Computed values

compound  space group  case  theory  remark  mean distance from B to 3 Si neighbours (for the defect's B, 64-site cell) [Å]
diamond cubic Si  Fd-3m, no. 227  B-vacancy pair (B_Si–v_Si), defect charge -1, point group C3v  PBEsol at r2SCAN's lattice  the ground state's spin is unsure  2.029